[r²SCAN] underdense amorphous InGaZnO4 of density 5.24 g/cm³, metal with the most spin at an O vacancy (charge +1) (remark: not checked against measurements; a learned potential made the glass; this method's Ga and In couplings were 30 to 70% too small in two measured radicals; the isotropic part lacks core polarization; such forms are almost never the stable ones; some sites may ionize in a larger cell): isotropic ¹¹⁵In hyperfine coupling (mean over 12 sites where that is In) = 3517 MHz, isotropic ¹¹⁵In hyperfine coupling (lowest of 12 sites where that is In) = 1830 MHz, isotropic ¹¹⁵In hyperfine coupling (highest of 12 sites where that is In) = 5544 MHz, scatter (1σ) of the isotropic ¹¹⁵In hyperfine coupling (over 12 sites where that is In) = 1174 MHz